Simulation summary

Task: estimate the r²SCAN result for the point defect As_Ge in orthorhombic TaNbGe (Pnma, No. 62) (1 in every 8 substituted).
Answer: DOS near E_F (about ±0.4 eV) 0.389 states/eV per atom

Q: What does r²SCAN give for the point defect V_Ti× in tetragonal HfTiCu₂Ge₄ (P4mm, No. 99) (32-atom supercell, referenced to the pure elements)?
A: The E_f is 3.2 eV.

Q: What does EAM (force field) give for tetragonal Fe₃Pt₂Pd₂Ni₃ (P4mm, No. 99) (remark: doubtful: it relaxed to a cell whose proportions differ from the given one's by over 8%)?
A: The G_Hill is 49.39 GPa, the isotropic Young's modulus in the Voigt–Reuss–Hill (VRH) scheme is 135.6 GPa, the c11 is 243.3 GPa, the c12 is 134.8 GPa, the c13 is 169.0 GPa and the c33 is 182.3 GPa.

Q: What does GGA-PBEsol give for a (100)-cut slab of AuIn₈Bi₂ (thickness ≈ 8 Å, indices referred to the ordered cell, Ga substituted for the outermost In)?
A: The vacuum work function is 4.0 eV.

Task: estimate the HSE12 result for a (010)-oriented monoclinic MgCdSSe surface (Pm, No. 6) (10.4 Å thick).
Answer: ionization potential 6.9 eV

Task: estimate the rev-vdW-DF2 result for the (001) surface of Pd3Ag2Sn (P2/m) (20.8 Å film) (remark: doubtful: it includes the strain energy of another functional's geometry).
Answer: surface energy γ 1.0 J/m^2

Task: estimate the r²SCAN result for the point defect V_Ti× in hexagonal Ti₃Cu₄Si₂ (P-62m, No. 189) (27-atom simulation cell).
Answer: DOS near E_F (about ±0.4 eV) 0.530 states/eV per atom

Task: estimate the r²SCAN result for MgLaNi4 (F-43m).
Answer: DOS near E_F (about ±0.4 eV) 0.817 states/eV per atom

Q: What does r²SCAN+D3(BJ) give for the point defect O_F (site 4 of 6) in triclinic MgBi₂F₁₂ (P-1, No. 2) (1 in every 24 substituted)?
A: The ΔE_sub is 3.5 eV.

Q: What does r²SCAN give for tetragonal Cd₄ZnSeTe₄ (I-4m2, No. 119)?
A: The reciprocal of the direction-averaged inverse hole effective mass is 0.221 m₀.

Q: What does GGA-PBEsol give for a (110)-cut slab of cadmium oxide (thickness ≈ 11 Å, Zn substituted for the outermost Cd)?
A: The CBM depth below vacuum is 5.3 eV.

Q: What does rVV10 give for HgAsP (P3m1) (remark: doubtful: the average over energy may be far from the value at the Fermi level itself, and can even change the other way)?
A: The DOS near E_F (about ±0.4 eV) is 0.052 states/eV per atom.